non-crystalline In–Ga–Zn oxide with [In]:[Ga]:[Zn] = 1:3:6, Ga atom (with a share of the trapped electrons; neighbours O at 1.82, 1.87 and 1.93 Å; nearest metal Ga at 2.34 Å; 4.9 Å from the defect) at interstitial H (charge -1; as a hydroxyl; nearest metals Ga at 2.4 Å, Zn at 2.5 Å, Zn at 2.6 Å, Zn at 2.7 Å and Ga at 2.9 Å); DFT (r2SCAN) (remark: a learned potential made the glass; metals trap two of the electrons, and in HSE06 such forms are almost never as stable as charge +1; includes a lasting rearrangement of the glass); gain ΔNs in sphere-integrated s-state occupation, referenced to the same atom in the defect-free system: 0.07
hexagonal La2O3 (No. 164), point defect H(i), charge-state-specific ground-state geometry; hybrid DFT (HSE06) (remark: not checked against measurements); CTL (+1/-1) referenced to the valence band edge, cell volume changed hydrostatically by -1.5%: 3.317 eV; CTL (+1/-1) referenced to the valence band edge, cell volume changed hydrostatically by +1.5%: 3.347 eV; defect level E(+1/-1) − Ev, (001) biaxial strain of -2%: 3.304 eV; defect level E(+1/-1) − Ev, (001) biaxial strain of +2%: 3.269 eV; Fermi level above EV at which the stable charge state changes between +1 and -1, for the lowest-energy defect orientation at -1% strain under uniaxial stress along [100]: 3.306 eV; Fermi level above EV at which the stable charge state changes between +1 and -1, for the lowest-energy defect orientation at +1% strain under uniaxial stress along [100]: 3.333 eV
Ru2Si (Pnma), Ru vacancy; RPBE (remark: the same calculation in r2SCAN missed its lab check on diffusion in compounds); migration energy along a: 1.66 eV; diffusion activation energy Q along the a axis, defect formation plus migration, stoichiometric composition at 300 °C: 3.04 eV; migration energy along the b axis: 1.40 eV; activation energy Q for diffusion ∥ b, defect formation energy plus migration barrier, stoichiometric compound at 300 °C: 2.78 eV; migration barrier along c: 1.66 eV; Ea of diffusion along [001], formation energy included, stoichiometric material at 300 °C: 3.04 eV
PtAl (P213), free-standing 0.95 nm diameter [110] nanowire, 34 atoms per repeat, as Al17Pt17; PBEsol + non-self-consistent spin-orbit coupling on rescaled r²SCAN geometries (remark: partly reconstructed from the ideal cut); N(EF): 0.280 states/(eV atom)
cubic In2O3, point defect Zr(In), charge-state-specific ground-state geometry; DFT (r2SCAN) (remark: not checked against measurements); relaxation volume at charge +1, Fermi level at the top of the valence band: -0.3 Å3; V_rel (q = +1, EF = CBM): 5.1 Å3; lower bound over defect orientations of the formation energy change per unit tensile biaxial strain in the (001) plane, charge +1, Fermi level at VBM: -5 meV/%; largest (most positive) strain derivative of the formation energy among defect orientations, (001) biaxial tension, charge state +1, Fermi level at the valence band maximum: 9 meV/%; strain derivative of the defect formation energy for uniaxial stress along [110] (tensile strain positive), charge state +1, EF at the VBM, minimum over defect orientations: -5 meV/%; max. dE_f/dε over orientations (uniaxial stress ∥ [110], tensile ε > 0, q = +1, EF = E_VBM): 9 meV/%
fragmentation of gaseous CH2SH⁺ to HSCH⁺ and a neutral H atom, parent molecule: sulfanylmethyl radical; ωB97M-V//ωB97X-D3(BJ) (remark: not checked against measurements); energy change on dissociation at 0 K: 4.87 eV
oxygen vacancy near the a-Al2O3/a-SiO2 interface, with the Fermi level at the a-Al2O3 VBM and O2 molecules as reference state, 0.1 Å into a-SiO2 from interface 2, bonds to 1 aluminum and 1 silicon; DFT (r2SCAN) (remark: one site in one model; a nearby site is lower; a lower state of another sort isn't counted; includes a wider rearrangement of the stack; not converged with the cell's size; not checked against measurements); formation energy of the defect with charge q = +2: 3.70 eV
ligand-exchange pathway from Rh(CH2CHCH2)(CO)2 + Si2H6 to RhH(CO)2 + CH2CHCH2SiH2SiH3 in the gas phase; PW6B95-D3(BJ)//ωB97X-D3(BJ) (remark: not checked against measurements); enthalpy of reaction at 298 K: 115.4 kJ/mol
c-Si, point defect S(Si), 1×10²⁰ cm⁻³ of defects in the +2 charge state, neglecting phonon-carrier scattering; HSE06 (partly with r²SCAN force constants) + T-matrix and Boltzmann transport (remark: the same calculation in r2SCAN missed its lab check on dopants that give free carriers; from a small supercell, whose images affect the defect strongly); mean phonon-defect scattering rate at 1 THz (force-constant perturbation only): 0.026 ns⁻¹; mean phonon-defect scattering rate at 1.5 THz (force-constant perturbation only): 0.14 ns⁻¹; mean phonon-defect scattering rate at 2 THz (force-constant perturbation only): 0.50 ns⁻¹; mean phonon-defect scattering rate at 3 THz (force-constant perturbation only): 3.6 ns⁻¹; mean phonon-defect scattering rate at 4 THz (force-constant perturbation only): 29 ns⁻¹; mean phonon-defect scattering rate at 6 THz (force-constant perturbation only): 32 ns⁻¹
lone Mo adatom on the Al-alloyed Ta(110) surface, with Al in 25% of top-layer sites; r²SCAN+rVV10 (remark: this method missed its lab check on metal adatoms; the added element's arrangement is assumed); adsorption energy relative to the free atom (negative = bound): -4.833 eV
atomic Cl adsorbed on bare InP(110), coverage 0.68 per nm²; rev-vdW-DF2//r²SCAN+rVV10 (remark: the same calculation in r2SCAN+rVV10 missed its lab check); Ead (negative values indicate attraction to the surface): -2.43 eV; adsorption energy E_ads, with ½ E(Cl2) as the adsorbate reference: -1.01 eV
first intermediate in the aqueous cleavage of the Si-Si bond of SiH2(SiH3)-SiH3 (a cluster model of silicon) by F⁻, 3 further explicit waters, etchant at 1 mol/L, associative path; at this point: adduct; B3LYP-D4/C-PCM; interatomic distance r(Si-Si) for the bond to the departing group: 2.353 Å; new Si–F bond length: 1.947 Å; angle θ between the newly formed bond and the bond to the leaving group (LG): 84 degrees
low-density non-crystalline InGaZnO4 (mass density 5.53 g/cm³), In atom (neighbours O at 2.13, 2.17, 2.17, 2.21 and 2.35 Å; nearest metal Zn at 3.06 Å; 2.86 Å from the defect) at interstitial H (charge +1; as a hydroxyl; nearest metals In at 2.6 Å, In at 2.6 Å, In at 2.7 Å, Ga at 2.8 Å and Ga at 2.8 Å); DFT (r2SCAN) (remark: such values missed their lab check, which had only other elements; a learned potential made the glass; includes a lasting rearrangement of the glass); ¹¹⁵In NMR quadrupolar coupling parameter C_Q: 274 MHz; electric field gradient asymmetry parameter: 0.49
reaction Pt(CH3)3Cp(g) + SiH2I2(g) → PtSi(s) + CpH(g) + 3/2 C2H4(g) + H2(g) + 2 HI(g); optB88-vdW//rev-vdW-DF2 (remark: this method missed its lab check, putting depositions too far uphill); ZPE-uncorrected reaction energy (electronic energies only): 0.15 eV; reaction free energy at 200 °C with each gas at 1 bar: -2.27 eV; reaction free energy at 300 °C with each gas at 1 bar: -2.70 eV; reaction free energy at 400 °C with each gas at 1 bar: -3.13 eV
gaseous RuMeCl2⁻, triplet, anion of: dichloro(methyl)ruthenium; ωB97X-D3(BJ); distance between Ru and C: 2.016 Å; minimum Ru–Cl distance between central atom and ligand: 2.323 Å; longest center-to-ligand Ru–Cl distance: 2.335 Å; minimum C-Ru-Cl angle: 94 degrees; maximum C-Ru-Cl angle: 100 degrees; chlorine–ruthenium–chlorine angle: 166 degrees
dehydrated amorphous SiO2 with 1.4 free OH groups per nm² and strained, exposed Si atoms, reaction MoO2Cl2 → MoO2Cl2* (in which the surface's O-Si bond parts) at a full inhibitor layer of (dimethylamino)trimethylsilane (bound by SiMe3(NMe2) → SiC3H9* + C2H6N*; 0.7 per nm²), A = 1.45 nm² per cell; r²SCAN+rVV10 (remark: an unconfirmed saddle; one patch of a glass that a learned potential made; the slab has a lower form); TS O···Si distance, shorter reacting contact: 1.80 Å; longer of the two O-Si distances involved in the reaction at the transition state: 2.04 Å; r‡(Mo–O) for the reacting atoms: 2.23 Å
interstitial H at the coincidence interface of Al-terminated θ-CuAl2(001) with TiN(001), area per solute 0.72 nm², supercell with 1:4 surface cells, rotation angle 0°, in-plane strains in TiN of 0.3% and 0.3%; DFT (PBEsol) (remark: the same calculation in r2SCAN missed its lab check; an idealized interface, with no sites tried inside the TiN); Rice-Wang embrittlement energy per solute atom, signed negative for embrittlers and positive for cohesion enhancers, solute ending up on the CuAl2 fracture surface: 0.18 eV
gas-phase DEA reaction GeCl3(OH) + e⁻ → GeCl2(OH)⁻ + Cl; ωB97M-V//ωB97X-D3(BJ) (remark: not checked against measurements); reaction threshold energy from thermochemistry at 0 K: 0.29 eV
WNiP (No. 189), r²SCAN geometry; r²SCAN + spin-orbit coupling; vF (Fermi-surface average): 2.50 ×10⁵ m/s
Zn/Ge co-substituted wurtzite AlN with cation-site fractions of 16.7% Zn and 16.7% Ge, no applied stress, one SQS realization with cell contents Al32Zn8Ge8N48; hybrid DFT (HSE06) (remark: not checked against measurements); lattice constant a: 3.133 Å; c lattice parameter: 5.055 Å
pristine RuAl(110), surface Ru atom (bonded to 6 Al and 4 Ru, and to Si of the adsorbate; level with the adsorbate-free surface's top heavy atom) beside reacted SiF4 (split into F3Si (on Ru) and F (on Al and Ru)), areal coverage of 1.00 per square nanometer; r²SCAN+rVV10 (remark: other products may be lower); smallest bond length d(Ru–Al): 2.50 Å; distance from Ru to its farthest bonded Al neighbor: 2.64 Å; shortest Ru-Ru bond distance: 2.83 Å; length of the longest ruthenium–ruthenium bond: 3.07 Å; distance from surface Ru to the bonded Si atom of the adsorbate: 2.33 Å
Zn/Nb co-doped zinc-blende GaN (16.7% Zn and 8.33% Nb, as fractions of cation sites), no applied stress, one SQS realization with cell contents Ga36Zn8Nb4N48; HSE06 on r²SCAN+rVV10 geometries (remark: this method missed its lab check); calculated Eg (counting any defect levels): 1.5 eV
gas-phase dissociative ionization e⁻ + GeMe3(OH) → GeMe3 + OH⁺ + 2 e⁻; PBE0-D3(BJ)//ωB97X-D3(BJ) (remark: not checked against measurements); reaction threshold energy from thermochemistry at 0 K: 17.36 eV
Ir(111) (clean surface), MoOCl4 adsorbed, lateral cell area 1.02 nm², under 10 Pa of gas; transition-state theory on rev-vdW-DF2//r²SCAN+rVV10 (remark: this method missed its lab check on desorption; a lower, reacted state exists; the adsorbed molecule has a nearly broken bond); log10(equilibrium coverage) of the molecularly adsorbed species at 250 °C, as a fraction of sites and with reactions neglected: 0.0